GaIn4SeTe4(1 0 0) (space group Imm2), t_film = 8.5 Å by hybrid DFT (HSE06) → density of states within about 0.2 eV of the Fermi level 0.358 states/eV per atom
AuBaMg2(11-20) (space group R3m), t_film = 4.8 Å by DFT (r2SCAN) → density of states within about 0.2 eV of the Fermi level 0.666 states/eV per atom
Ag2CuSnTe4(1 0 0) (space group I-42m), t_film = 15.3 Å by DFT-PBEsol → density of states within about 0.2 eV of the Fermi level 0.415 states/eV per atom
AgPd4(0 1 0) (space group Immm), t_film = 7.8 Å by hybrid DFT (HSE06) → density of states within about 0.2 eV of the Fermi level 0.862 states/eV per atom
Co2NiAg (space group I4/mmm) by hybrid DFT (HSE06) → density of states within about 0.2 eV of the Fermi level 0.403 states/eV per atom, spin polarisation near the Fermi level -49.94 %, largest spin moment on one atom 2.132 μB
NiPRh(10-10) (space group P-62m), t_film = 5.1 Å by DFT-PBEsol → density of states within about 0.2 eV of the Fermi level 0.748 states/eV per atom
MoTa(1 0 0) (space group P4/nmm), t_film = 9.6 Å by DFT (LDA) (remark: doubtful) → density of states within about 0.2 eV of the Fermi level 0.962 states/eV per atom
Mo2N3Ta(10-10) (space group P-31m), t_film = 4.3 Å by hybrid DFT (HSE06) → density of states within about 0.2 eV of the Fermi level 0.354 states/eV per atom
PdRh3 (space group P4/mmm) by BLYP → density of states within about 0.2 eV of the Fermi level 1.518 states/eV per atom, mean Fermi velocity 3.518 10⁵ m/s
CoPt2Al4 (space group R-3m), (0001) surface, 20.3 Å film by OFR2 (remark: doubtful: the average over energy may be far from the value at the Fermi level itself, and can even change the other way) → density of states within about 0.2 eV of the Fermi level 0.165 states/eV per atom
BaVS3 (space group C2221), (110) surface, 5.7 Å film by DFT-PBEsol → density of states within about 0.2 eV of the Fermi level 0.616 states/eV per atom, spin polarisation near the Fermi level 78.41 %, largest spin moment on one atom 0.483 μB
In2PdSr2, (001) film, thickness t ≈ 11 Å (ordered-cell indices) by vdW-DF-cx → density of states within about 0.2 eV of the Fermi level 0.768 states/eV per atom
Fe6Ge2Si(10-10) (space group P-62m), t_film = 5.6 Å by HSEsol → density of states within about 0.2 eV of the Fermi level 0.291 states/eV per atom, spin polarisation near the Fermi level 1.98 %, largest spin moment on one atom 3.065 μB
Hf6CN2 (space group P-31m), (11-20) surface, 5.6 Å film by HISS → density of states within about 0.2 eV of the Fermi level 0.809 states/eV per atom
GeNiZr(0 1 0) (space group Pnma), t_film = 7.7 Å by DFT (r2SCAN) → density of states within about 0.2 eV of the Fermi level 0.765 states/eV per atom
AsGa3NSb(0 1 0) (space group Imm2), t_film = 5.9 Å by DFT-PBEsol (remark: doubtful: the k-mesh, or the interpolation on it, may be too coarse) → density of states within about 0.2 eV of the Fermi level 0.170 states/eV per atom
As2Pd7Zr(1 0 0) (space group I4/mmm), t_film = 6.1 Å by hybrid DFT (HSE06) → density of states within about 0.2 eV of the Fermi level 0.468 states/eV per atom
CuTiZr, (110) film, thickness ≈ 9 Å, Li substituted for the outermost Cu by DFT-PBEsol → density of states within about 0.2 eV of the Fermi level 1.158 states/eV per atom, spin polarisation near the Fermi level -1.00 %, largest spin moment on one atom 0.823 μB
D024 TiPt3 (space group P63/mmc), (0001) surface, 11.2 Å film by DFT (r2SCAN) → density of states within about 0.2 eV of the Fermi level 0.555 states/eV per atom
Co2Hf2Zn (space group Immm) by mBEEF → density of states within about 0.2 eV of the Fermi level 0.816 states/eV per atom
MoSi2-type AlAu2(1 0 0) (space group I4/mmm), t_film = 11.7 Å by DFT (LDA) → density of states within about 0.2 eV of the Fermi level 0.281 states/eV per atom
MgYRh (space group Pnma), (001) surface, 12.7 Å film by optB88-vdW → density of states within about 0.2 eV of the Fermi level 0.529 states/eV per atom
BaCaGa2Pt2(11-20) (space group P-3m1), t_film = 4.4 Å by vdW-DF (remark: doubtful) → density of states within about 0.2 eV of the Fermi level 0.217 states/eV per atom
Al2BaGe2La (space group P-3m1) by DFT (r2SCAN) → density of states within about 0.2 eV of the Fermi level 0.401 states/eV per atom
Cr4Al (space group I4/m) by hybrid DFT (HSE06) → density of states within about 0.2 eV of the Fermi level 0.449 states/eV per atom
Ti2Se3 (space group P21/m), (010) surface, 5.3 Å film by DFT-PBEsol → density of states within about 0.2 eV of the Fermi level 0.683 states/eV per atom
2H-VSe2 (space group P63/mmc) by rev-vdW-DF2+SOC → density of states within about 0.2 eV of the Fermi level 0.445 states/eV per atom, largest spin moment on one atom 0.912 μB, largest orbital moment on one atom, in size 0.003 μB
C2CoSc(1 0 0) (space group P4/nmm), t_film = 15.0 Å by DFT (LDA) → density of states within about 0.2 eV of the Fermi level 0.261 states/eV per atom
HgSnYb(11-20) (space group P6_3mc), t_film = 9.6 Å by HSEsol (remark: doubtful: the cells may differ in a second way, such as a distortion that only some of them made, so their differences needn't come from the stated change) → density of states within about 0.2 eV of the Fermi level 0.423 states/eV per atom
C4Ti3W(1 0 0) (space group I4/mmm), t_film = 6.4 Å by hybrid DFT (HSE06) → density of states within about 0.2 eV of the Fermi level 0.182 states/eV per atom
CaCo2Si2, (100) film, thickness ≈ 10 Å, Zn substituted for the outermost Co by DFT (LDA) → density of states within about 0.2 eV of the Fermi level 0.598 states/eV per atom
CuPY(11-20) (space group P-6m2), t_film = 9.7 Å by DFT (r2SCAN) → density of states within about 0.2 eV of the Fermi level 0.563 states/eV per atom